dissociation of [Mn(HO$_{2}$)(H$_{2}$O)$_{5}$]²⁺ into [Mn(O$_{2}$)(H$_{2}$O)$_{4}$]⁺, H$_{2}$O and H⁺ in water, ligand, in any protonation state: peroxide | PBE0-D3(BJ)/SMD//B3LYP-D4 with no outer waters and a literature proton hydration energy (remark: the same calculation in ωB97M-V/SMD missed its lab check; the method's mean absolute error on like measurements is 4.1 log units; spin-contaminated) | dissociation constant (pKa, 25 °C) -3.5
aqueous dissociation ([Hg(NH$_{3}$)(H$_{2}$O)$_{5}$]^2+ = [Hg(NH$_{3}$)(OH)(H$_{2}$O)$_{2}$]^+ + 2 H$_{2}$O + H^+) | ωB97M-V/SMD//B3LYP-D4 with 12 explicit outer waters plus a DLPNO-CCSD(T) correction found without them (remark: the same calculation in ωB97M-V/SMD missed its lab check; the method's mean absolute error on like measurements is 1.9 log units) | dissociation constant (pKa, 25 °C) -1.6
dissociation of protonated C$_{3}$H$_{7}$NO$_{3}$ in water (C$_{3}$H$_{8}$NO$_{3}$⁺ ⇌ C$_{3}$H$_{7}$NO$_{3}$ + H⁺), ligand, in any protonation state: L-serinate | ωB97M-V/SMD//B3LYP-D4 with no outer waters and a literature proton hydration energy (remark: this method missed its lab check; the method's mean absolute error on like measurements is 3.0 log units) | dissociation constant (pKa, 25 °C) 0.0 | standard reaction free energy ΔG° at 25 °C -0.1 kJ/mol
dissociation of [HfCl(OH)(H$_{2}$O)$_{6}$]²⁺ into [HfCl(OH)$_{2}$(H$_{2}$O)$_{4}$]⁺, H$_{2}$O and H⁺ in water | ωB97M-V/C-PCM//B3LYP-D4 with no outer waters and a literature proton hydration energy (remark: the same calculation in ωB97M-V/SMD missed its lab check) | dissociation constant (pKa, 25 °C) -7.4
the aqueous equilibrium [WO2F2(H2O)2] ⇌ [WO2F2(OH)(H2O)]⁻ + H⁺ | PBE0-D3(BJ)/SMD//B3LYP-D4 with no outer waters and a literature proton hydration energy (remark: the same calculation in ωB97M-V/SMD missed its lab check; the method's mean absolute error on like measurements is 4.1 log units) | dissociation constant (pKa, 25 °C) 0.4
reaction [TaF$_{3}$(OH)$_{2}$(H$_{2}$O)](aq) ⇌ [TaOF$_{3}$(OH)(H$_{2}$O)]⁻(aq) + H⁺(aq) | PBE0-D3(BJ)/SMD//B3LYP-D4 with 12 explicit outer waters (remark: the same calculation in ωB97M-V/SMD missed its lab check; the method's mean absolute error on like measurements is 2.2 log units) | dissociation constant (pKa, 25 °C) 1.1
the aqueous equilibrium [Co(OH)3(H2O)2]⁻ ⇌ [Co(OH)4]²⁻ + H2O + H⁺ | ωB97M-V/SMD//B3LYP-D4 with 12 explicit outer waters (remark: this method missed its lab check; the method's mean absolute error on like measurements is 1.6 log units) | dissociation constant (pKa, 25 °C) 12.5 | standard reaction free energy ΔG° at 25 °C 71.5 kJ/mol
dissociation C$_{2}$H$_{5}$NO$_{2}$ ⇌ C$_{2}$H$_{4}$NO$_{2}$⁻ + H⁺ in water, ligand, in any protonation state: acetohydroxamate | PBE0-D3(BJ)/SMD//B3LYP-D4 with no outer waters and a literature proton hydration energy (remark: the same calculation in ωB97M-V/SMD missed its lab check; the method's mean absolute error on like measurements is 3.8 log units) | dissociation constant (pKa, 25 °C) 15.7
aqueous deprotonation reaction [Sn(OH)$_{3}$(H$_{2}$O)$_{3}$]⁺ → [Sn(OH)$_{4}$(H$_{2}$O)$_{2}$] + H⁺ | r²SCAN-D4/SMD//B3LYP-D4 with 12 explicit outer waters (remark: the same calculation in ωB97M-V/SMD missed its lab check; the method's mean absolute error on like measurements is 2.6 log units; a structure keeps a stray imaginary mode) | dissociation constant (pKa, 25 °C) 2.9
reaction [NbOF$_{3}$(H$_{2}$O)$_{2}$](aq) ⇌ [NbOF$_{3}$(OH)(H$_{2}$O)]⁻(aq) + H⁺(aq) | PBE0-D3(BJ)/SMD//B3LYP-D4 with no outer waters and a literature proton hydration energy (remark: the same calculation in ωB97M-V/SMD missed its lab check; the method's mean absolute error on like measurements is 4.1 log units) | dissociation constant (pKa, 25 °C) 1.4
the aqueous equilibrium [In(CH3N5)(OH)(H2O)4]²⁺ ⇌ [In(CH3N5)(OH)2(H2O)3]⁺ + H⁺, ligand, in any protonation state: 5-aminotetrazolate | ωB97M-V/SMD//B3LYP-D4 with 12 explicit outer waters (remark: this method missed its lab check; the method's mean absolute error on like measurements is 1.6 log units) | dissociation constant (pKa, 25 °C) 6.7 | standard reaction free energy ΔG° at 25 °C 38.2 kJ/mol
aqueous deprotonation reaction [FeF$_{2}$(H$_{2}$O)$_{4}$]⁺ → [FeF$_{2}$(OH)(H$_{2}$O)$_{3}$] + H⁺ | ωB97M-V/C-PCM//B3LYP-D4 with no outer waters and a literature proton hydration energy (remark: the same calculation in ωB97M-V/SMD missed its lab check) | dissociation constant (pKa, 25 °C) -0.5
aqueous equilibrium C6H7NO6²⁻ ⇌ C6H6NO6³⁻ + H⁺, ligand, in any protonation state: nitrilotriacetate | LC-ωPBE-D3(BJ)/SMD//B3LYP-D4 with no outer waters and a literature proton hydration energy (remark: the same calculation in ωB97M-V/SMD missed its lab check; the method's mean absolute error on like measurements is 3.8 log units) | dissociation constant (pKa, 25 °C) 18.2
dissociation of protonated CH$_{3}$N$_{5}$ in water (CH$_{4}$N$_{5}$⁺ ⇌ CH$_{3}$N$_{5}$ + H⁺), ligand, in any protonation state: 5-aminotetrazolate | DLPNO-CCSD(T)/CBS//B3LYP-D4 plus ωB97M-V/SMD solvation with no outer waters and a literature proton hydration energy (remark: the same calculation in ωB97M-V/SMD missed its lab check; the method's mean absolute error on like measurements is 3.2 log units) | dissociation constant (pKa, 25 °C) -2.9
H⁺ release from [Au(H$_{2}$O)$_{4}$]³⁺ to form [Au(OH)(H$_{2}$O)$_{3}$]²⁺ in aqueous solution | DLPNO-CCSD(T)/CBS//B3LYP-D4 plus ωB97M-V/SMD solvation with no outer waters and a literature proton hydration energy (remark: the same calculation in ωB97M-V/SMD missed its lab check; the method's mean absolute error on like measurements is 4.4 log units) | dissociation constant (pKa, 25 °C) -20.4
deprotonation of [PtCl₃(OH)(H₂O)₂] to [PtCl₃(OH)₂(H₂O)]⁻ and H⁺ in aqueous solution | DLPNO-CCSD(T)/CBS//B3LYP-D4 plus ωB97M-V/SMD solvation with no outer waters and a literature proton hydration energy (remark: the same calculation in ωB97M-V/SMD missed its lab check; the method's mean absolute error on like measurements is 4.4 log units; a species may have a lower form) | dissociation constant (pKa, 25 °C) 1.5
aqueous equilibrium [CoF5(H2O)]²⁻ ⇌ [CoF5(OH)]³⁻ + H⁺ | r²SCAN-D4/SMD//B3LYP-D4 with 12 explicit outer waters (remark: the same calculation in ωB97M-V/SMD missed its lab check; the method's mean absolute error on like measurements is 2.6 log units; a species may have a lower form) | dissociation constant (pKa, 25 °C) 7.6
acid dissociation [Cu(C$_{3}$H$_{4}$N$_{2}$)(H$_{2}$O)$_{3}$]⁺ ⇌ [Cu(C$_{3}$H$_{4}$N$_{2}$)(OH)] + 2 H$_{2}$O + H⁺ in water, ligand, in any protonation state: pyrazole | ωB97M-V/SMD//B3LYP-D4 with 12 explicit outer waters (remark: this method missed its lab check; the method's mean absolute error on like measurements is 1.6 log units) | dissociation constant (pKa, 25 °C) 10.2 | standard reaction free energy ΔG° at 25 °C 58.0 kJ/mol
acid dissociation [GeF$_{3}$(OH)(H$_{2}$O)$_{2}$] ⇌ [GeF$_{3}$(OH)$_{2}$]⁻ + H$_{2}$O + H⁺ in aqueous solution | LC-ωPBE-D3(BJ)/SMD//B3LYP-D4 with no outer waters and a literature proton hydration energy (remark: the same calculation in ωB97M-V/SMD missed its lab check; the method's mean absolute error on like measurements is 4.1 log units) | dissociation constant (pKa, 25 °C) -4.1
the aqueous equilibrium C4H6NO4⁻ ⇌ C4H5NO4²⁻ + H⁺, ligand, in any protonation state: iminodiacetate | ωB97M-V/SMD//B3LYP-D4 with 12 explicit outer waters plus a DLPNO-CCSD(T) correction found without them (remark: the method's mean absolute error on like measurements is 1.0 log units; a structure keeps a stray imaginary mode) | dissociation constant (pKa, 25 °C) 9.5
aqueous deprotonation reaction [Ru(OH)(H$_{2}$O)$_{5}$]⁺ → [Ru(OH)$_{2}$(H$_{2}$O)$_{4}$] + H⁺ | ωB97M-V/SMD//B3LYP-D4 with 12 explicit outer waters (remark: this method missed its lab check; the method's mean absolute error on like measurements is 1.6 log units) | dissociation constant (pKa, 25 °C) 10.3 | standard reaction free energy ΔG° at 25 °C 58.7 kJ/mol
the aqueous equilibrium [Zn(C3H2O4)(H2O)4] ⇌ [Zn(C3H2O4)(OH)(H2O)3]⁻ + H⁺, ligand, in any protonation state: malonate | DLPNO-CCSD(T)/CBS//B3LYP-D4 plus ωB97M-V/SMD solvation with no outer waters and a literature proton hydration energy (remark: the same calculation in ωB97M-V/SMD missed its lab check; the method's mean absolute error on like measurements is 4.4 log units) | dissociation constant (pKa, 25 °C) 13.9
the aqueous equilibrium [Ag(OH)(H2O)] ⇌ [Ag(OH)2]⁻ + H⁺ | PBE0-D3(BJ)/SMD//B3LYP-D4 with 12 explicit outer waters (remark: the same calculation in ωB97M-V/SMD missed its lab check; the method's mean absolute error on like measurements is 2.2 log units) | dissociation constant (pKa, 25 °C) 9.8
aqueous dissociation ([Ca(H$_{2}$O)$_{9}$]^2+ = [Ca(OH)(H$_{2}$O)$_{6}$]^+ + 2 H$_{2}$O + H^+) | LC-ωPBE-D3(BJ)/SMD//B3LYP-D4 with no outer waters and a literature proton hydration energy (remark: the same calculation in ωB97M-V/SMD missed its lab check; the method's mean absolute error on like measurements is 4.1 log units) | dissociation constant (pKa, 25 °C) 10.7
the aqueous equilibrium [Ni(C6H5O2)(H2O)4]⁺ ⇌ [Ni(C6H4O2)(H2O)4] + H⁺, ligand, in any protonation state: catecholate | ωB97M-V/SMD//B3LYP-D4 with 12 explicit outer waters (remark: this method missed its lab check; the method's mean absolute error on like measurements is 1.6 log units) | dissociation constant (pKa, 25 °C) 3.5 | standard reaction free energy ΔG° at 25 °C 20.1 kJ/mol
dissociation C$_{2}$H$_{6}$O$_{2}$ ⇌ C$_{2}$H$_{5}$O$_{2}$⁻ + H⁺ in water, ligand, in any protonation state: ethylene glycol | ωB97M-V/C-PCM//B3LYP-D4 with no outer waters and a literature proton hydration energy (remark: the same calculation in ωB97M-V/SMD missed its lab check) | dissociation constant (pKa, 25 °C) 25.6
[BiCl(H₂O)₇]²⁺ = [BiCl(OH)(H₂O)₄]⁺ + 2 H₂O + H⁺ (aqueous) | ωB97M-V/SMD//B3LYP-D4 with no outer waters and a literature proton hydration energy (remark: this method missed its lab check; the method's mean absolute error on like measurements is 4.1 log units) | dissociation constant (pKa, 25 °C) -1.7 | standard reaction free energy ΔG° at 25 °C -9.6 kJ/mol
proton dissociation step [TiO(H$_{2}$O)$_{5}$]^2+ <=> [Ti(OH)$_{3}$(H$_{2}$O)$_{3}$]^+ + H^+ in water | PBE0-D3(BJ)/SMD//B3LYP-D4 with 12 explicit outer waters (remark: the same calculation in ωB97M-V/SMD missed its lab check; the method's mean absolute error on like measurements is 2.2 log units) | dissociation constant (pKa, 25 °C) -0.7
proton dissociation step [Pt(OH)$_{2}$(H$_{2}$O)$_{4}$]^2+ <=> [Pt(OH)$_{3}$(H$_{2}$O)$_{3}$]^+ + H^+ in water | ωB97M-V/SMD//B3LYP-D4 with 12 explicit outer waters plus a DLPNO-CCSD(T) correction found without them (remark: the same calculation in ωB97M-V/SMD missed its lab check; the method's mean absolute error on like measurements is 1.9 log units) | dissociation constant (pKa, 25 °C) -2.1
reaction [RuF(OH)$_{3}$(H$_{2}$O)$_{2}$](aq) ⇌ [RuF(OH)$_{4}$(H$_{2}$O)]⁻(aq) + H⁺(aq) | ωB97M-V/SMD//B3LYP-D4 with 12 explicit outer waters (remark: this method missed its lab check; the method's mean absolute error on like measurements is 1.6 log units; a structure keeps a stray imaginary mode) | dissociation constant (pKa, 25 °C) 5.3 | standard reaction free energy ΔG° at 25 °C 30.0 kJ/mol
reaction [Co(SO$_{4}$)(H$_{2}$O)$_{5}$](aq) ⇌ [Co(SO$_{4}$)(OH)(H$_{2}$O)$_{4}$]⁻(aq) + H⁺(aq), ligand, in any protonation state: sulfate | ωB97M-V/C-PCM//B3LYP-D4 with no outer waters and a literature proton hydration energy (remark: the same calculation in ωB97M-V/SMD missed its lab check) | dissociation constant (pKa, 25 °C) 10.8
proton dissociation step [In(C$_{2}$H$_{4}$NO$_{2}$)(H$_{2}$O)$_{4}$]^2+ <=> [In(C$_{2}$H$_{4}$NO$_{2}$)(OH)(H$_{2}$O)$_{3}$]^+ + H^+ in water, ligand, in any protonation state: glycinate | LC-ωPBE-D3(BJ)/SMD//B3LYP-D4 with no outer waters and a literature proton hydration energy (remark: the same calculation in ωB97M-V/SMD missed its lab check; the method's mean absolute error on like measurements is 4.1 log units) | dissociation constant (pKa, 25 °C) 2.7